Cu4Ca3Sb4 (#164) | r2SCAN | Cu 3d electron count per atom (filled states) 9.8 | centre of gravity of the occupied Cu 3d states with respect to the Fermi energy -2.93 eV | Sb 5s electron count per atom (filled states) 1.7 | centre of gravity of the occupied Sb 5s states with respect to the Fermi energy -9.51 eV | Sb 5p electron count per atom (filled states) 4.4 | centre of gravity of the occupied Sb 5p states with respect to the Fermi energy -2.59 eV
In5SnBi (P4/mmm) | r2SCAN | K0 42 GPa
HfZn2O4 (#12) | r2SCAN | electron effective mass at 23° from the c axis 0.33 m₀ | conduction-band effective mass 23° off the bc-plane normal 0.40 m₀ | effective electron mass in the b direction 0.41 m₀
Mg4YBa3 (#123) | r2SCAN | imaginary dielectric function ε2 (interband only) at 0.5 eV 64 | imaginary dielectric function ε2 (interband only) at 0.75 eV 44 | imaginary dielectric function ε2 (interband only) at 1 eV 22 | imaginary dielectric function ε2 (interband only) at 1.25 eV 14 | imaginary dielectric function ε2 (interband only) at 1.5 eV 12 | imaginary dielectric function ε2 (interband only) at 2 eV 11
GaRa2HP4O14 (#2) | r2SCAN | EFG Vzz (Ra) 11.2 ×10²¹ V/m² | quadrupole asymmetry parameter for radium 0.50 | EFG Vzz (Ga) 1.15 ×10²¹ V/m² | quadrupole asymmetry parameter for gallium 0.56 | absolute value of eQV_zz/h at the gallium nucleus 4.74 MHz | maximum gallium nuclear quadrupole resonance (NQR) frequency 2.49 MHz
AlCrO3 (R-3) | HSE06 | largest absolute integrated magnetization in any Cr atomic sphere 2.44 μ_B
BaN2 (barium pernitride) (#15) | r2SCAN | EFG Vzz (Ba) 7.19 ×10²¹ V/m² | quadrupole asymmetry parameter for barium 0.34 | absolute value of eQV_zz/h at the barium nucleus 41.0 MHz | maximum barium nuclear quadrupole resonance (NQR) frequency 20.9 MHz | EFG Vzz (N) -1.75 ×10²¹ V/m² | quadrupole asymmetry parameter for nitrogen 0.99
Ga3AgY4 (#123) | r2SCAN | real part of the dielectric function at 633 nm -4.0 | imaginary relative permittivity (2nk) at 633 nm 24
Zr3Co8Au (P3m1) | r2SCAN | Fermi-level density of states 1.02 per eV per atom
NiCa3Ge3 (#12) | r2SCAN | Ca 3d PDOS at EF (states/eV/Ca atom) 0.23 | Ni 3d PDOS at EF (states/eV/Ni atom) 0.63 | Ge 4s PDOS at EF (states/eV/Ge atom) 0.018 | Ge 4p PDOS at EF (states/eV/Ge atom) 0.32
ThMnRa2O6 (#225) | r²SCAN+U | electron effective mass for density of states calculations 14 m₀ | effective density of states at the conduction band edge at 300 K 1.3e+21 cm^-3 | CB1–CB2 separation within the CBM spin channel 0.00 eV | effective mass (holes) 1.9 m₀ | density of states effective mass of holes 9.7 m₀ | effective valence band density of states (300 K) 7.5e+20 cm^-3
CaYAgTe3 (C2/m) | r²SCAN+rVV10 shifted to the HSE06 gap | calculated optical absorption onset relative to Eg 0.74 eV | direct optical absorption onset E_onset at 10 μm⁻¹ 2.49 eV | direct contribution to the absorption coefficient at 589 nm 2.8 per μm | ideal PCE at 0.5 μm absorber thickness (direct transitions only) 14.7 %
Al7Hf6 (#166) | r2SCAN | Hf 5d PDOS at EF (states/eV/Hf atom) 0.65 | Al 3p PDOS at EF (states/eV/Al atom) 0.082
GaBa2LiSe4 (#11) | r²SCAN+rVV10 | E above hull 5 meV/atom | cohesion energy 4.22 eV/atom | mass per unit volume 4.95 g cm⁻³
Cr2P5O16 (P2/c) | r²SCAN+U | G 43.3 GPa | modulus of elasticity 98.7 GPa | Poisson's ratio (μ) 0.14 | mass per unit volume 2.77 g cm⁻³ | bulk modulus (K) 45.4 GPa | universal anisotropy factor AU 0.55
UCeK2N4 (#10) | r²SCAN with spin–orbit coupling | energy separation of the spin-split valence bands 0.00 meV | spin-splitting parameter α of the valence band 0.00 eV Å | conduction-electron spin splitting 0.00 meV | CB spin-splitting coefficient α 0.00 eV Å
La3CaS4 (#65) | r2SCAN | K0 78 GPa
Au7Pd2 (#162) | r2SCAN | Pd 4d electron count per atom (filled states) 9.4 | centre of gravity of the occupied Pd 4d states with respect to the Fermi energy -2.10 eV | Au 5d electron count per atom (filled states) 9.8 | centre of gravity of the occupied Au 5d states with respect to the Fermi energy -4.22 eV
ThAg2K2S4 (#12) | r²SCAN+rVV10 | E above hull 0.0 meV/atom | cohesion energy 4.35 eV/atom | mass per unit volume 4.89 g cm⁻³ | formation energy with SOC -1.370 eV/atom
SnCrTe3 (#148) | r²SCAN+rVV10 | saturation magnetization 0.20 T | degree of spin polarisation at the Fermi energy 17 %
CdBeSi2As4 (#82) | r²SCAN shifted to the HSE06 gap | long-wavelength refractive index 3.20 | ion-clamped dielectric constant 10.2 | RI at 589 nm 3.79 | birefringence in the long-wavelength limit 0.037 | optical birefringence at 589 nm 0.167 | direct optical absorption onset E_onset at 1 μm⁻¹ 2.04 eV
TiTa4Fe5 (P4/mmm) | r2SCAN | imaginary dielectric function ε2 (interband only) at 0.5 eV 35 | imaginary dielectric function ε2 (interband only) at 0.75 eV 20 | imaginary dielectric function ε2 (interband only) at 1 eV 24 | imaginary dielectric function ε2 (interband only) at 1.25 eV 27 | imaginary dielectric function ε2 (interband only) at 1.5 eV 26 | imaginary dielectric function ε2 (interband only) at 2 eV 24
LaY2Pt9 (R-3m) | r2SCAN | K0 185 GPa
CoKCs2F6 (#71) | r²SCAN+U | net spin moment 0.00 μB per atom